RPBE ΔSCF on r²SCAN+rVV10 geometries predicts that an F atom (in F4W; bonded to W, and to Mo of the surface; one of 3 alike) of the adsorbed product of the step WF5* → WF4* + F* (earlier: WF6 dissociates at its bond to F) on bare Mo(110) (coverage 0.89 per nm²) (remark: not checked against measurements; the product may have lower forms) has a core-level F 1s binding-energy shift (relative to F bonded to W in gaseous WF6, after adding the adsorbate-free surface's work function) of -3.88 eV.

ωB97X-D3(BJ) predicts that the reactant complex of the gas-phase reaction SiCl3(CH2CH2CH3) + SiF(OH)(OSiH3)2 → SiCl2(CH2CH2CH3)(OSiF(OSiH3)2) + HCl (singlet; second reactant: a molecular model of a silanol beside a fluoride; surface modeled: silica) has an entropy at 298 K and 1 bar relative to the separated reactants of -197.9 J/(mol K) and a total Hirshfeld charge on the first reactant's atoms of 0.11 e.

r²SCAN ΔSCF on r²SCAN+rVV10 geometries predicts that a Si atom (bonded to H and 3 Cl, and to O of the surface) of intact adsorbed SiHCl3 on amorphous Al2O3 with a surface OH density of 7.2 nm⁻² (coverage 0.90 × 10¹⁴ cm⁻²) (remark: not checked against measurements; one small patch, and a learned potential made the glass; the surface is metastable, as it has a lower form; at best metastable, as a reacted form is lower; a bond of the surface opens) has a core-level Si 2p3/2 binding-energy shift (relative to Si bonded to H and 3 Cl in gaseous SiHCl3) of -1.46 eV, an initial-state part of the Si 2p3/2 shift (relative to Si bonded to H and 3 Cl in gaseous SiHCl3) of -0.40 eV and a final-state (screening) part of the Si 2p3/2 shift (relative to Si bonded to H and 3 Cl in gaseous SiHCl3) of -1.06 eV.

r²SCAN gives an O atom (bonded to 2 In, 1 Ga and 1 Zn; 3.59 Å from the defect) at an O vacancy (charge 0; the missing O was bonded to 3 In; nearest metals In at 1.9 Å, In at 2.0 Å, In at 2.1 Å, Zn at 2.9 Å and Ga at 3.4 Å) in amorphous InGaZnO4 (cooled at 3 K/ps) (remark: not checked against measurements; a learned potential made the glass; with the core hole its sign may differ) an initial-state O 1s binding-energy shift (relative to its element's mean in the defect-free film) of 0.30 eV and an initial-state O 1s binding-energy shift (relative to the same atom without the defect) of 0.13 eV.

r²SCAN gives polar orthorhombic (Pca21) ZrO2 with La on 3.12% of the cation sites and Nb on 3.12% of the cation sites (stress-free, one quasi-random Zr30LaNbO64 cell, single domain, axis 1 the long one and 3 along the polarization as counted from fluorite) (remark: not checked against measurements) an elastic constant C11 of 323 GPa, an elastic constant C22 of 376 GPa, an elastic constant C33 of 365 GPa, an elastic constant C23 of 125 GPa, an elastic constant C13 of 94 GPa and an elastic constant C12 of 125 GPa.

r²SCAN with half a core hole gives an O atom (neighbours In at 2.06 Å (which has 5 O), In at 2.07 Å (6 O), In at 2.13 Å (6 O)) in amorphous In-Ga-Zn oxide (In:Ga:Zn = 4:1:1) (defect-free, quenched sample 1, 1 eV broadening, energy scale calibrated to ZnO's measured peak) (remark: such values missed their lab check; a learned potential made the glass) an onset of the O K-edge absorption (where the cross-section reaches 0.25 Mb) of 531.16 eV, a centroid of the O K-edge absorption (over 528 to 548 eV) of 538.38 eV, a peak energy of the O K-edge absorption (1st of 3 peaks) of 533.5 eV, a peak energy of the O K-edge absorption (2nd of 3 peaks) of 537.8 eV and a peak energy of the O K-edge absorption (3rd of 3 peaks) of 540.4 eV.

RPBE + harmonic transition-state theory on rescaled r²SCAN geometries and vibrations gives F migration by the interstitial mechanism in TiSi2 (Cmcm) (in the fastest direction, along [001], under 1 bar of F2, as if the solution stayed dilute and no compound formed) (remark: not checked against measurements) a log10 of the permeability in atoms/(m s) (100 °C) of 2.4, a log10 of the permeability in atoms/(m s) (400 °C) of 9.3 and a log10 of the permeability in atoms/(m s) (800 °C) of 12.5.

r²SCAN ΔSCF predicts that a Ga atom (neighbours O at 1.82, 1.84, 1.89 and 1.91 Å; nearest metal Ga at 3.24 Å; 2.31 Å from the defect) at interstitial H (charge +1; as a hydroxyl; nearest metals Ga at 2.2 Å, Ga at 2.3 Å, Ga at 2.6 Å, Ga at 2.8 Å and Ga at 3.4 Å) in amorphous gallium-zinc oxide (2:1 Ga:Zn) (remark: not checked against measurements; a learned potential made the glass; without the cell's charged background, about 0.2 eV higher per unit of positive charge) has a core-level Ga 2p binding-energy shift (relative to its element's mean in the defect-free film) of 0.06 eV.